Calculated properties

Calculations on a neutral C interstitial in ZrNb2N3 in R32 (48-atom cell) with MS-B86bl yield a density of electronic states g(E) within roughly 0.4 eV on either side of the Fermi level of 0.319 states/eV per atom. With HSE06, we obtain for cubic AgAuSb in F-43m, no. 216 a density of electronic states g(E) within roughly 0.4 eV on either side of the Fermi level of 0.292 states/eV per atom. With PBEsol, we obtain for orthorhombic Cu₁₃Au₃ in Amm2, no. 38 a density of electronic states g(E) within roughly 0.4 eV on either side of the Fermi level of 0.296 states/eV per atom. With PBEsol, we obtain for a palladium substitutional on yttrium in orthorhombic NiYO₃ perovskite (1 in 8) a density of electronic states g(E) within roughly 0.4 eV on either side of the Fermi level of 0.355 states/eV per atom, a spin polarization around the Fermi energy of -4.27 %, a net spin magnetization integrated over the cell of 5.015 μ_B and a largest on-site spin moment of 0.958 μ_B. With r2SCAN, we obtain for orthorhombic Au₅Ag₃Ti₆ in Amm2, no. 38 (remark: doubtful) a density of electronic states g(E) within roughly 0.4 eV on either side of the Fermi level of 0.538 states/eV per atom. With rSCAN, we obtain for a nitrogen substitutional on carbon (site 2 of 7) in rhombohedral TaSi₆C₇ in R3m, no. 160 (4.76% N) (remark: doubtful: the average over energy may be far from the value at the Fermi level itself, and can even change the other way) a density of electronic states g(E) within roughly 0.4 eV on either side of the Fermi level of 0.126 states/eV per atom. With SG4, we obtain for a neutral Ta vacancy in Ta2Ni9Al in P4/mmm (48-atom cell) a density of electronic states g(E) within roughly 0.4 eV on either side of the Fermi level of 0.371 states/eV per atom. Calculations on a tungsten substitutional on vanadium in orthorhombic V₂NbC in Cmcm, no. 63 (1 in 12) with PBEsol yield a density of electronic states g(E) within roughly 0.4 eV on either side of the Fermi level of 0.494 states/eV per atom. With v2-sregTM, we obtain for a gallium substitutional on cobalt (next to 4 Co, 4 Pd and 4 Pt) in tetragonal PdPt₃Co₄ in P4/mmm, no. 123 (25% Ga) a density of electronic states g(E) within roughly 0.4 eV on either side of the Fermi level of 0.793 states/eV per atom, a spin polarization around the Fermi energy of -57.23 %, a net spin magnetization integrated over the cell of 6.85 μ_B and a largest on-site spin moment of 1.992 μ_B. With r2SCAN, we obtain for orthorhombic NbSe₅ in Cmcm, no. 63 (remark: doubtful) a density of electronic states g(E) within roughly 0.4 eV on either side of the Fermi level of 0.366 states/eV per atom. With PBEsol, we obtain for a sulfur substitutional on selenium (site 1 of 2) in rhombohedral Y₈Ge₃TeSe₄ in R-3m, no. 166 (1 in 8) a density of electronic states g(E) within roughly 0.4 eV on either side of the Fermi level of 0.268 states/eV per atom. Calculations on a sulfur substitutional on phosphorus in hexagonal CrP in P-6m2, no. 187 (25% S) with r2SCAN yield a density of electronic states g(E) within roughly 0.4 eV on either side of the Fermi level of 0.512 states/eV per atom. Calculations on S substituting for N (next to 3 V and 3 W) in CrV2WN4 in P-6m2 (1 in 16) with PBEsol yield a density of electronic states g(E) within roughly 0.4 eV on either side of the Fermi level of 0.519 states/eV per atom. Calculations on trigonal In₂CuNi₂ in P-3m1, no. 164 with LDA yield a density of electronic states g(E) within roughly 0.4 eV on either side of the Fermi level of 0.598 states/eV per atom. Calculations on a neutral native nitrogen interstitial in orthorhombic TiSc₃N₄ in Cmmm, no. 65 (32-atom cell) with vdW-DF3-opt2 yield a density of electronic states g(E) within roughly 0.4 eV on either side of the Fermi level of 0.191 states/eV per atom. With PBEsol, we obtain for a silicon substitutional on germanium in trigonal In₃PdCa₃Ge₂ in P31m, no. 157 (1 in 6) (remark: doubtful: the k-mesh, or the interpolation on it, may be too coarse) a density of electronic states g(E) within roughly 0.4 eV on either side of the Fermi level of 0.335 states/eV per atom. With LDA, we obtain for a neutral missing yttrium atom (site 1 of 2) in trigonal Ga₃ZnY₂ in P3m1, no. 156 (24-atom cell) a density of electronic states g(E) within roughly 0.4 eV on either side of the Fermi level of 0.363 states/eV per atom. Calculations on orthorhombic Re₆Ta₅Si in Cmmm, no. 65 with N12 yield a density of electronic states g(E) within roughly 0.4 eV on either side of the Fermi level of 0.442 states/eV per atom. Calculations on a neutral Pd vacancy (12-fold site) in Pd6Sn2Te in P-62m (27-atom cell) with PBEsol yield a density of electronic states g(E) within roughly 0.4 eV on either side of the Fermi level of 0.372 states/eV per atom. With LDA, we obtain for Li2IrBr2Cl4 in P-1 a density of electronic states g(E) within roughly 0.4 eV on either side of the Fermi level of 0.635 states/eV per atom. Calculations on a neutral titanium-on-silicon antisite (7-fold site) in monoclinic Ni₂CoTiSi₂ in P2₁/m, no. 11 (24-atom cell) with r²SCAN-L yield a density of electronic states g(E) within roughly 0.4 eV on either side of the Fermi level of 0.649 states/eV per atom. Calculations on triclinic Sn₃Ge₄Si₅ in P1, no. 1 with HSE06 yield a density of electronic states g(E) within roughly 0.4 eV on either side of the Fermi level of 0.038 states/eV per atom. Calculations on Nb6Mo5Al in C2/m with LDA yield a density of electronic states g(E) within roughly 0.4 eV on either side of the Fermi level of 0.664 states/eV per atom. Calculations on a ruthenium substitutional on niobium (site 2 of 2) in hexagonal NbSe₂ in P6₃/mmc, no. 194 (1 in 16) with r²SCAN+SOC yield a density of electronic states g(E) within roughly 0.4 eV on either side of the Fermi level of 0.490 states/eV per atom. Calculations on a tin substitutional on vanadium in trigonal V₂RuBaO₈ in P-3m1, no. 164 (1 in 6) with PBEsol yield a density of electronic states g(E) within roughly 0.4 eV on either side of the Fermi level of 0.265 states/eV per atom, a spin polarization around the Fermi energy of -69.20 %, a net spin magnetization integrated over the cell of 7 μ_B and a largest on-site spin moment of 1.239 μ_B. With LDA, we obtain for a neutral magnesium-on-barium antisite in tetragonal ordered Ba₀.₅Sr₀.₅MgSi in P4mm, no. 99 (24-atom cell) a density of electronic states g(E) within roughly 0.4 eV on either side of the Fermi level of 0.199 states/eV per atom. Calculations on a neutral missing tantalum atom (site 2 of 2) in trigonal Nb₃Ta₂HfC₆ in P3m1, no. 156 (48-atom cell) with r²SCAN+SOC yield a density of electronic states g(E) within roughly 0.4 eV on either side of the Fermi level of 0.291 states/eV per atom. With SOGGA, we obtain for a neutral Sc-on-Zr antisite (site 2 of 4) in ScHfZr6 in Amm2 (32-atom cell) a density of electronic states g(E) within roughly 0.4 eV on either side of the Fermi level of 1.022 states/eV per atom. With N12, we obtain for Ce4Rh12Si in Im-3m a density of electronic states g(E) within roughly 0.4 eV on either side of the Fermi level of 1.233 states/eV per atom. Calculations on tetragonal IrSrGe₃ in I4mm, no. 107 with vdW-DF2 yield a density of electronic states g(E) within roughly 0.4 eV on either side of the Fermi level of 0.367 states/eV per atom. With r2SCAN, we obtain for GdCo2Ge2 in I4/mmm a density of electronic states g(E) within roughly 0.4 eV on either side of the Fermi level of 0.573 states/eV per atom and a largest on-site spin moment of 7.184 μ_B. Calculations on TaNbCN in P3m1 with EV93 yield a density of electronic states g(E) within roughly 0.4 eV on either side of the Fermi level of 0.377 states/eV per atom.